Calculated properties

[r²SCAN+rVV10//rev-vdW-DF2] CH3NHCH2 on Cu(111) (remark: the same calculation in rev-vdW-DF2 missed its lab check): formation energy (against CH4(g), NH3(g) and H2(g)) = 2.10 eV
[optB88-vdW//rev-vdW-DF2] adsorbed cyclo-C(CH2CH3)CH2CH2CHCH on the (0001) surface of ruthenium (remark: the same calculation in rev-vdW-DF2 missed its lab check): formation energy (against CH4(g) and H2(g)) = 4.55 eV
[optB88-vdW//rev-vdW-DF2] NH2NH on Mo(321) (remark: the same calculation in rev-vdW-DF2 missed its lab check): formation energy (against NH3(g) and H2(g)) = -0.36 eV
[rev-vdW-DF2] Al(N(CH3)2)(CH3)(ads) on Al3Ti(110) with outermost Al layer (remark: this method missed its lab check): formation energy (against Al(s), CH4(g), NH3(g) and H2(g)) = 0.52 eV
[rev-vdW-DF2] MoO(HCl)(NH2) adsorbate on the mixed molybdenum/nitrogen termination of beta-Mo2N(001) (remark: this method missed its lab check; some starts fell apart, so it may be short-lived): formation energy (against Mo(s), HCl(g), NH3(g), H2O(g) and H2(g)) = -1.48 eV
[rev-vdW-DF2] acac adsorbed on Si-terminated MnP-type RhSi(011) (axes b < a < c), acac: acetylacetonate (remark: this method missed its lab check): formation energy (against CH4(g), H2O(g) and H2(g)) = 3.65 eV
[rev-vdW-DF2] atomic Si adsorbed on Ni/Si-terminated NiSi(111) precovered with 2.6 Si per nm², 1.54 nm² cell (remark: this method missed its lab check on clean surfaces): formation energy (against SiH4(g) and H2(g)) = 0.14 eV
[r2SCAN meta-GGA] interstitial F in a-InGaZnO4 at a reduced density of 5.24 g/cm³, at a site where it rests at charge -1 as a fluoride ion, with F bonded to Zn at 1.96 Å, Zn at 1.98 Å, Fermi level at the conduction band minimum, against ½F2 (remark: a learned potential made the glass; not checked against measurements; one site in one model): formation energy (charge -1) = -3.45 eV
[r²SCAN+rVV10//rev-vdW-DF2] Si-terminated TiSi(210) slab (bulk axes b < c < a) with adsorbed cyclic CH(SiI)CHCHCHCH (remark: the same calculation in rev-vdW-DF2 missed its lab check): formation energy (against HI(g), SiH4(g), CH4(g) and H2(g)) = 4.29 eV
[rev-vdW-DF2] SiCH3 on Ir(111) (remark: this method missed its lab check): formation energy (against CH4(g), SiH4(g) and H2(g)) = -2.12 eV
[HISS] interstitial Cl in amorphous In-Ga-Zn oxide (In:Ga:Zn = 10:1:1), mean over sites, Fermi level at the conduction band minimum, against ½Cl2 (remark: a learned potential made the glass; not checked against measurements): formation energy (charge -1) = -1.12 eV
[RPBE//rev-vdW-DF2] CH3C(CH3)N adsorbed on Si-terminated TaSi2(10-12) (remark: the same calculation in rev-vdW-DF2 missed its lab check): formation energy (against CH4(g), NH3(g) and H2(g)) = 2.60 eV
[RPBE//rev-vdW-DF2] SiF2CH3 adsorbed on Si-terminated IrSi(011) (axes b < a < c) (remark: the same calculation in rev-vdW-DF2 missed its lab check; some starts fell apart, so it may be short-lived): formation energy (against CH4(g), SiH4(g), HF(g) and H2(g)) = -2.52 eV
[HSE06 hybrid DFT] N on O's site in amorphous In-Zn oxide (In:Zn = 5:1), at an O site originally bonded to Zn at 2.04 Å, In at 2.27 Å, In at 2.32 Å, In at 2.43 Å, In at 2.53 Å, Fermi level at the conduction band minimum, against ½N2 and ½O2 (remark: a learned potential made the glass; not checked against measurements, and a related check on crystals missed; a single hole may be bound too weakly; one site in one model): formation energy (charge 0) = 4.54 eV
[r²SCAN+rVV10//rev-vdW-DF2] AlCpCl adsorbed on Al/Ni-terminated NiAl(110) (remark: the same calculation in rev-vdW-DF2 missed its lab check): formation energy (against Al(s), CH4(g), HCl(g) and H2(g)) = 3.83 eV
[rev-vdW-DF2] CHCHCHCHCH on Si-terminated hexagonal MoSi2(10-11) (remark: this method missed its lab check): formation energy (against CH4(g) and H2(g)) = 4.82 eV
[HISS] O_i defect in amorphous In-Ga oxide, cation ratio In:Ga = 1:2, at a site where it rests at charge 0 as a peroxide ion, with O bonded to Ga at 1.97 Å, Ga at 1.99 Å, and O bonded to Ga at 2.13 Å, In at 2.23 Å, Fermi level at the conduction band minimum, against ½O2 (remark: a learned potential made the glass; not checked against measurements, and a related check on crystals missed; one site in one model): formation energy (charge 0) = 1.03 eV, formation energy (charge -2) = -1.72 eV
[optB88-vdW//rev-vdW-DF2] Rh(cyclo[CH2CHCHCHCHCH])(EtCp) adsorbed on Rh(111) (remark: the same calculation in rev-vdW-DF2 missed its lab check): formation energy (against Rh(s), CH4(g) and H2(g)) = 10.55 eV
[optB88-vdW//rev-vdW-DF2] TiBr2 adsorbed on C49 TiSi2(021) with Si termination (a < c < b setting) (remark: the same calculation in rev-vdW-DF2 missed its lab check): formation energy (against Ti(s), HBr(g) and H2(g)) = -4.06 eV
[DD-PBE0] molecular O2 interstitial defect in a-Ga2O3, at a site beside a void where it rests at charge 0 as a triplet O2 molecule, with O bonded to no metal, and O bonded to no metal, Fermi level at the conduction band minimum, against O2 gas (remark: a learned potential made the glass; not checked against measurements, and a related check on crystals missed; without dispersion; one site in one model): formation energy (charge 0) = 1.07 eV, formation energy (charge -1) = 0.20 eV, formation energy (charge -2) = -2.18 eV
[HSE06 hybrid DFT] F on O's site in amorphous In-Ga-Zn oxide (In:Ga:Zn = 3:2:1), at an O site originally bonded to Ga at 1.97 Å, In at 2.12 Å, In at 2.19 Å, In at 2.22 Å, Fermi level at the conduction band minimum, against ½F2 and ½O2 (remark: a learned potential made the glass; not checked against measurements; one site in one model): formation energy (charge +1) = -1.09 eV, formation energy (charge -1) = 1.71 eV
[optB88-vdW//rev-vdW-DF2] MoO adsorbed on the (110) facet of Mo5Si3 with Si as the terminating layer (remark: the same calculation in rev-vdW-DF2 missed its lab check): formation energy (against Mo(s), H2O(g) and H2(g)) = 0.12 eV
[rev-vdW-DF2] Ru(CH3C(CH2)C(CH2)CH2)(CO)3 on Al-terminated RuAl(100) (remark: this method missed its lab check; some starts fell apart, so it may be short-lived): formation energy (against Ru(s), CH4(g), H2O(g) and H2(g)) = 9.06 eV
[r²SCAN+rVV10//rev-vdW-DF2] SiClF adsorbed on the (111) facet of CoSi2 with Si as the terminating layer (remark: the same calculation in rev-vdW-DF2 missed its lab check): formation energy (against HF(g), SiH4(g), HCl(g) and H2(g)) = -3.03 eV